Q: What does ωB97M-V//ωB97X-D3(BJ) give for the gas-phase dissociation SnCl3(SMe)⁺ → SnCl2(SMe) + Cl⁺ (remark: not checked against measurements)?
A: The dissociation energy at 0 K is 7.22 eV.

Q: What does r²SCAN + spin-orbit coupling give for anti-CdI2-type Ag₂F (after r2SCAN structural relaxation)?
A: The mean Fermi velocity is 10.9 ×10⁵ m/s.

Q: What does transition-state theory on r²SCAN+rVV10 give for the reaction [C4H9S]* + Mo(PhEt)2 → [C4H9S]Mo(PhEt)* + PhEt (Mo(PhEt)2 = bis(ethylbenzene)molybdenum) at a full inhibitor layer of butanethiol (bound by BuSH → C4H9S* + ½ H2; 5.6 per nm²) on TiN (100), bare (1.78 nm² slab cell, gas phase at 10 Pa) (remark: not checked against measurements; from a constrained structure, not a true saddle; its electronic state is in doubt; the reference layer relaxed to a lower form; with estimated vibrations)?
A: The log10 of the prefactor of the reaction from the adsorbed state in s⁻¹ (250 °C) is 12.8 and the log10 of the rate constant of the reaction from the adsorbed state in s⁻¹ (250 °C) is -44.0.

Q: What does transition-state theory on PBEsol give for one adsorbed molybdenum atom at a step with a triangular microfacet (B type) on the (111) surface of rhodium (remark: the same calculation in r2SCAN+rVV10 missed its lab check on barriers; the adatom is metastable, as it's lower once it enters or rearranges the surface)?
A: The rate per path of descending the step by a hop (25 °C) is 13 s⁻¹, the rate per path of descending the step by a hop (100 °C) is 2700 s⁻¹, the rate per path of descending the step by a hop (250 °C) is 1.2e+06 s⁻¹ and the rate per path of descending the step by a hop (400 °C) is 3.3e+07 s⁻¹.

Task: estimate the optB88-vdW//r²SCAN+rVV10 result for an inhibitor layer of hexamethyldisilazane (bound by SiMe3(NHSiMe3) + H* → SiC3H9* + SiC3H11N) on SiOCH model surface of methylated a-SiO₂ (2.8 Si-CH₃/nm², 1.4 OH/nm²) (simulation cell cross-section 1.45 nm²) (remark: r2SCAN+rVV10 missed its lab check on layers' densities and losses; another form might fill its gaps; one patch of a glass that a learned potential made; the slab may have a lower form).
Answer: saturation coverage (until sites run out or further molecules gain over 0.5 eV less than the first) 0.7 molecules per nm²

Q: What does ωB97M-V/SMD//B3LYP-D4 give for the aqueous cleavage of the Si-N bond of Si(NHSiH3)(OH)2-NHSiH3 (a cluster model of silicon nitride) by water (3 further explicit waters, in pure water, associative path) (remark: this method missed its lab check)?
A: The electronic energy of the reactant complex relative to the separated reactants is -38.8 kJ/mol, the electronic energy of the first transition state relative to the separated reactants (Si-O forms and 2 H transfers) is 31.1 kJ/mol, the electronic energy of the first intermediate relative to the separated reactants (adduct) is 24.8 kJ/mol, the electronic energy of the second transition state relative to the separated reactants (H transfer) is 24.8 kJ/mol, the electronic energy of the second intermediate relative to the separated reactants (adduct) is -37.5 kJ/mol and the electronic energy of the third transition state relative to the separated reactants (Si-N breaks) is -34.3 kJ/mol.

Task: estimate the r²SCAN+rVV10 result for wurtzite ZnO co-doped with Li (8.33% of cation sites) and B (8.33% of cation sites) (σ = 0, single SQS configuration, Zn₄₀Li₄B₄O₄₈) (remark: not checked against measurements).
Answer: electromechanical coupling kt² 11.9 %

Task: estimate the rev-vdW-DF2 result for Cu_3 on β-Si₃N₄(101̄0) (4.5 NH₂ nm⁻² and 4.5 NH nm⁻²) (unreacted adsorbed state) (remark: the same calculation in r2SCAN+rVV10 missed its lab check; may include a change of the surface itself).
Answer: energy of the heaped or upright form less the flat-lying form 0.05 eV